DFT results

formula & symmetry & system & theory & remark & result \\
\hline
m-HfO2(-111) fluorinated to 18.3 F atoms/nm² & - & one impact of a neutral 25 eV Ne atom, normal incidence, aimed 0.1 Å from the highest Hf atom, on a line passing 0.54 Å from an F 1.8 Å above the top and 0.10 Å from an Hf at the top, slab at 0 K, at the moment of greatest force on the projectile & r2SCAN+rVV10 on r2SCAN geometries & not checked against measurements; one trajectory, not a mean & potential energy relative to the slab at rest and the projectile at infinity 10.55 eV \\
amorphous oxide with a metal composition of In:Ga:Zn = 3:1:1 & - & O atom (bonded to 2 Ga and 1 Zn; 3.89 Å from the defect) at interstitial H (charge -1; as a hydroxyl; nearest metals Zn at 2.5 Å, Ga at 2.7 Å, In at 2.7 Å, Zn at 2.7 Å and In at 2.9 Å) & r2SCAN meta-GGA & not checked against measurements; a learned potential made the glass; it may ionize in a larger cell; metals trap two of the electrons, and in HSE06 such forms are almost never as stable as charge +1; without the cell's charged background, about 0.2 eV higher per unit of positive charge; with the core hole its sign may differ & initial-state O 1s core-level binding energy shift relative to the O average in the defect-free film 0.35 eV; change in the atom's initial-state O 1s binding energy on introducing the defect 0.06 eV \\
H-terminated Si(110) (one H per surface Si) after addition of 0.8 HCl per nm² & - & recoil ejection of Cl from the surface, single recoil event of 5.128 eV, Cl knocked outward at 0° to the surface normal, starting 0.85 Å below the highest atom, 1 Cl-Si bond to the substrate, 1.25 nm² supercell at 0 K & r2SCAN molecular dynamics & - & height gained by the chlorine atom after 10.04 fs 0.51 Å; height gained by the chlorine atom after 21.86 fs 1.05 Å; height gained by the chlorine atom after 35.03 fs 1.54 Å; height gained by the chlorine atom after 50.43 fs 2.01 Å; height gained by the chlorine atom after 72.43 fs 2.54 Å; height gained by the chlorine atom after 96.63 fs 3.02 Å \\
gallium zinc oxide (amorphous, 5 Ga per 1 Zn) & - & O atom (bonded to 3 Ga; 3.75 Å from the defect) at interstitial H (charge +1; as a hydroxyl; nearest metals Ga at 2.4 Å, Ga at 2.4 Å, Ga at 2.6 Å, Zn at 2.7 Å and Zn at 3.1 Å) & HSE06 on r2SCAN geometries & such values missed their lab check; a learned potential made the glass & ¹⁷O quadrupolar coupling constant C_Q 5.72 MHz \\
NiSi & Pnma & structure type MnP, lattice parameters b < a < c, loaded normal to (010) under uniaxial strain conditions, zero lateral strain & r2SCAN meta-GGA & past the first instability in r2SCAN & d(Si–Si) (most elongated Si–Si bond, tensile strain ε = 33%) 3.457 Å; d(Si–Si) (most elongated Si–Si bond, tensile strain ε = 33.8%) 3.435 Å; d(Si–Si) (most elongated Si–Si bond, tensile strain ε = 34.5%) 3.419 Å; d(Si–Si) (most elongated Si–Si bond, tensile strain ε = 36%) 3.353 Å; d(Si–Si) (most elongated Si–Si bond, tensile strain ε = 36.8%) 3.336 Å; d(Si–Si) (most elongated Si–Si bond, tensile strain ε = 37.1%) 3.324 Å \\
O vacancy plus H close to the interface between monoclinic-phase HfO2(001) and amorphous SiO2 & - & at a depth of 0.6 Å in amorphous SiO2 from interface 1 & r2SCAN meta-GGA & one site in one model; not checked against measurements & binding energy (positive if bound) relative to interstitial H 3.2 Å into the amorphous SiO2 (Fermi level at mid-gap of monoclinic HfO2) -0.99 eV \\
reaction Ru(acac)3* → Ru(acac)2* + acac* on Ru(10-15) precovered with 5.9 CO per nm² & - & 1.69 nm² cell, acac: acetylacetonate & RPBE//rev-vdW-DF2 & any barrier to entering the layer is left out & transition-state energy relative to the gas-phase reactant 2.60 eV \\
indium gallium oxide (amorphous, 1 In per 2 Ga) & - & O atom (bonded to 1 In and 2 Ga at 1.85 to 2.28 Å), quenched structure 3, no defects & r2SCAN with semicore states & such values missed their lab check; a learned potential made the glass & ¹⁷O quadrupolar coupling constant C_Q 3.02 MHz \\
gas-phase reaction In(OH)2F + H2O → In(OH)3 + HF & - & - & ωB97X-D3(BJ) & - & Δ_rS(298 K, 1 bar) -11.4 J/(mol K); ΣZPE(products) − ΣZPE(reactants) -2.0 kJ mol⁻¹ \\
bare Al(111) & - & surface Al atom (bonded to 8 Al, and to Ru of the adsorbate; 0.2 Å above the adsorbate-free surface's top heavy atom) beside the adsorbed product of the step RuCp2 → Ru(C5H5)* + C5H5*, coverage 0.91 per nm² & PBEsol ΔSCF on r2SCAN+rVV10 geometries & its lab check passed, but had no case like this; the product may have lower forms & Al 2p3/2 binding energy (referenced to the Fermi level, calibrated to one measured line) 72.85 eV; Al 2p3/2 CLS relative to the substrate component 0.20 eV \\
MoP & P-6m2 & Y solute, chemical potentials bounded by the elemental phases or spontaneous vacancy formation, competing compounds not considered & PBEsol on r2SCAN geometries & the same calculation in r2SCAN missed its lab check; this route is in doubt & activation energy for Mo-vacancy-mediated diffusion at equilibrium under Mo-rich conditions, referenced to the most stable site 6.33 eV; equilibrium activation energy Q for diffusion via Mo vacancies in the P-rich limit, measured from its lowest-energy site 4.81 eV \\
wurtzite AlN & - & substitutional boron on the aluminum site neighboring substitutional scandium on the aluminum site, charge -1, spin 1/2, about C1 symmetry, nucleus: Al with 4 N at 1.88 to 1.90 Å, 5.31 Å from the atom with the most spin & r2SCAN on HSE06 geometries & - & spin-up minus spin-down electron count in the atom's Voronoi cell 0.014 electrons \\
polar o-Hf0.5Zr0.5O2 with 3.12% of the cations replaced by Be and 1.56% of the O sites left vacant as compensation & - & biaxially strained (0%) (111) film, single Zr16Hf15BeO63 SQS, coherent polarization reversal through the tetragonal structure & DFT-LDA & not checked against measurements; the tetragonal structure is distorted & energy barrier to polarisation reversal, ΔE_b 38.7 meV per formula unit; energy of the switched state referenced to the as-built state, dopants staying on the same sites 15.9 meV per formula unit; ½ΔP on switching, c-axis component 49.1 μC/cm2 \\
H2O adsorbed on Ir(111) precovered with hexafluoroacetylacetonate at 1.9 per nm² & - & 1.61 nm² cell, hfac: hexafluoroacetylacetonate & r2SCAN+rVV10//rev-vdW-DF2 & the same calculation in rev-vdW-DF2 missed its lab check on clean surfaces; the layer rearranges into a higher form than its reference, and a lower one may exist; the clean surface's cell may differ in width & adsorption energy difference from the bare surface (positive if weaker) -0.49 eV \\
amorphous Ga-Zn oxide (Ga:Zn = 2:1) & - & O atom (neighbours Ga at 1.86 Å (which has 4 O), Ga at 1.89 Å (4 O), Ga at 1.95 Å (3 O); 3.18 Å from the defect) at an O vacancy (charge 0; the missing O was bonded to 2 Ga and 1 Zn; nearest metals Zn at 1.6 Å, Ga at 1.7 Å, Ga at 2.4 Å, Ga at 3.1 Å and Ga at 3.2 Å), 1 eV broadening, energy scale calibrated to ZnO's measured peak & r2SCAN with half a core hole & such values missed their lab check; a learned potential made the glass & O K-edge XANES onset energy at σ = 0.25 Mb 532.73 eV; centroid energy of the O K-edge absorption spectrum between 528 and 548 eV 539.03 eV; energy of the 1st of 2 peaks in the oxygen K-edge X-ray absorption spectrum 537.3 eV; energy of the 2nd of 2 maxima in the oxygen K-edge X-ray absorption spectrum 544.5 eV \\
rock-salt TiC & Fm-3m & Y on Ti's site & GGA-PBEsol & not checked against measurements & formation energy change ΔE_form for a -1.5% hydrostatic change in cell volume 260 meV; formation energy change ΔE_form for a +1.5% hydrostatic change in cell volume -254 meV; E_f(ε) − E_f(0) for biaxial strain ε = -2% in the (001) plane 571 meV; E_f(ε) − E_f(0) for biaxial strain ε = +2% in the (001) plane -498 meV; strain-induced shift in formation energy, uniaxial stress along [100], ε = -1% 113 meV; strain-induced shift in formation energy, uniaxial stress along [100], ε = +1% -104 meV \\
C diffusion along the coincidence interface of Ru(0001) with β-Si3N4(0001) & - & lattices matched 25:3 by surface cells, in-plane rotation 30°, Si3N4 lattice strained to fit by 2.6% and 2.6% & r2SCAN meta-GGA & this method missed its lab check; an idealized interface & E_segr vs the solute in its ground-state site in bulk Ru (<0 = bound) -1.26 eV \\
indium gallium oxide (amorphous, 1 In per 5 Ga) & - & O atom (bonded to 2 In and 1 Ga; 3.14 Å from the defect) at an O vacancy (charge 0; the missing O was bonded to 1 In and 2 Ga; nearest metals In at 1.8 Å, Ga at 1.8 Å, Ga at 3.0 Å, Ga at 3.1 Å and Ga at 3.5 Å) & LAK on r2SCAN geometries & such values missed their lab check; a learned potential made the glass & ¹⁷O quadrupolar coupling constant C_Q -3.71 MHz \\
cubic BAs & - & aluminum interstitial defect, net charge +1 e & PBEsol (partly with r2SCAN force constants) + T-matrix & not checked against measurements; rough, as its electronic state depends on the k-points; the force constants are rough & lowest frequency of resonant phonon scattering, identified from phase shifts, sharp or broad 6.1 THz \\
cassiterite (SnO2) & - & substitutional niobium on the tin site, net charge +1 e & PBEsol (partly with r2SCAN force constants) + T-matrix & not checked against measurements; the defect's scattering is probably a little low; a charged defect's resonance can depend on the cell's size; the change in the bonds probably reaches beyond the atoms calculated & lowest frequency of resonant phonon scattering, identified from phase shifts, sharp or broad 2.3 THz \\
aqueous ligand exchange [FeBr(H2O)5]²⁺ + Br⁻ → [FeBr2(H2O)4]⁺ + H2O & - & - & LC-ωPBE-D3(BJ)/SMD//B3LYP-D4 with no outer waters & the same calculation in ωB97M-V/SMD missed its lab check; the method's mean absolute error on like measurements is 10.4 log units & log10 of the association constant at 25 °C 10.2 \\
amorphous In-Ga-Zn oxide (In:Ga:Zn = 2:1:1) & - & In atom (bonded to 5 O; to 6 O without the defect; 3.65 Å from the defect) at an O vacancy (charge +2; the missing O was bonded to 1 In and 2 Ga; nearest metals Ga at 1.7 Å, Ga at 2.2 Å, In at 2.3 Å, Zn at 3.1 Å and In at 3.3 Å) & HSE06 on r2SCAN geometries & such values missed their lab check, which had only other elements; a learned potential made the glass; includes a lasting rearrangement of the glass & ¹¹⁵In quadrupolar coupling constant C_Q 359 MHz \\
4H-SiC & P63mc & silicon on the carbon site neighboring substitutional titanium on the silicon site, 4H polytype, charge +1, spin 1/2, on the quasi-cubic site of C and the quasi-cubic site of Si, about C3v symmetry, nucleus: C with 3 Si at 1.86 to 1.90 Å and 1 Ti at 1.97 Å, 3.02 Å from the atom with the most spin, mean of 3 alike & r2SCAN on HSE06 geometries & in a test radical the isotropic part was over 25% off the all-electron value & isotropic ¹³C hyperfine coupling constant 10.9 MHz; ¹³C anisotropic hyperfine parameter b (A∥ = a + 2b) 4.63 MHz \\
gallium zinc oxide (amorphous, 1 Ga per 1 Zn) & - & Zn atom (bonded to 4 O; 2.11 Å from the defect) at an O vacancy holding one H (charge +1; as H on metal; the missing O was bonded to 1 Ga and 3 Zn; nearest metals Zn at 2.0 Å, Zn at 2.0 Å, Ga at 2.1 Å, Zn at 2.1 Å and Ga at 3.2 Å) & HSE06 on r2SCAN geometries & such values missed their lab check; a learned potential made the glass; the sign means little, as η is near 1 & ⁶⁷Zn quadrupolar coupling constant C_Q -23.5 MHz \\
sapphire (Al2O3) & - & substitutional hafnium on the aluminum site neighboring a hydrogen interstitial defect, spin-1/2 center with charge -1 and roughly C1 symmetry & r2SCAN on HSE06 geometries & - & total aluminum spin population 0.06 electrons; total hydrogen spin population 0.07 electrons; total hafnium spin population 0.57 electrons; total oxygen spin population 0.30 electrons \\
gas-phase reaction Ru(cymene)(tmm) + CH3 → Ru(cyclo[C(CH(CH3)2)CHCHC(CH2)CHCH])(tmm) + CH4 & - & cymene: p-cymene, tmm: trimethylenemethane & PBE0-D3(BJ)//ωB97X-D3(BJ) & the same calculation in ωB97M-V missed its lab check on transition metals' reaction enthalpies & ΔH_r(T = 298 K) -60.0 kJ mol⁻¹ \\
chlorine incorporated in place of oxygen in an amorphous oxide of In, Ga and Zn in the atomic ratio 2:3:1 & - & site-averaged value & HSE06 (relaxed in HSE06) & a learned potential made the glass; not checked against measurements; the sites that gave a value needn't be typical & Fermi level, counted upwards from the conduction band minimum, at which the ion takes two electrons and parts into a neutral O vacancy and a distant ion (charge +1) 0.19 eV \\
MoS2 (2H polytype, P63/mmc) containing 5.8×10²⁰ Re atoms per cm³ on 3.12% of its Mo lattice sites & - & bulk layered material, ordered neutral dopants, lattice constants fixed at pristine r2SCAN+rVV10 values, SOC neglected & r2SCAN on r2SCAN+rVV10 geometries & not checked against measurements & ΔE_C on doping, lowest sublevel of the split edge -0.049 eV; spectral weight of the lowest level formed by splitting of the conduction band edge E_c 72 %; change in energy on doping of the second-lowest level arising from the conduction band edge splitting -0.001 eV; unfolded spectral weight of the second-lowest component of the split conduction band minimum 26 % \\
La-doped monoclinic HfO2 (P21/c) with 12.5% of the cation sites substituted and charge-compensating vacancies on 3.12% of the O sites, the dopants filling adjacent cation planes one after another, normal to the a axis of the polar phase & - & unstrained Hf28La4O62 supercell & r2SCAN+rVV10 & - & Z*(La), mean 4.21 e; Z*(Hf), mean 5.10 e; Z*(O), mean -2.58 e \\
formation of Si(CH3)2(OC(CH3)(CHC(CH3)(O)))* and CH3* from Si(CH3)3(OC(CH3)(CHC(CH3)(O)))* on the Cu(111) slab & - & - & harmonic transition-state theory on optB88-vdW//rev-vdW-DF2 & the same calculation in rev-vdW-DF2 missed its lab check on barriers & log10 of the forward rate coefficient in s⁻¹ at 200 °C -7.0; log10 of the forward rate coefficient in s⁻¹ at 300 °C -3.7; log10 of the forward rate coefficient in s⁻¹ at 400 °C -1.3; log₁₀(k_−1/s⁻¹), reverse step, per site with θ = 1 for each reacting adsorbate, T = 300 °C 2.9; log10 of the reactive sticking coefficient at 300 °C -11.9 \\
Pt at an Ru site in a-Ru50Zr50 & - & sample mean, one value per site & r2SCAN meta-GGA & this method missed its lab check; a learned potential made the glass; sites were chosen for an easy hop of the host's atom & activation energy of the vacancy hop relative to that of Ru itself (difference in barriers minus vacancy binding) -0.05 eV \\
otherwise uncovered germanium (001) surface with 2×1 periodicity & - & reaction SbH2* → SbH* + H* (decomposition of an adsorbed fragment; the group's H moves to a surface Ge atom that is bonded to its site, and its Sb atom bonds to a surface Ge atom that is bonded to its site) at neighbouring atoms of two dimers in one row (Ge-SbH2 and Ge-H), 2.56 nm² simulation cell & rev-vdW-DF2//r2SCAN+rVV10 & not checked against measurements; a state with two lone dangling bonds may have a lower, spin-polarized form & reaction energy (negative = exothermic) -0.28 eV \\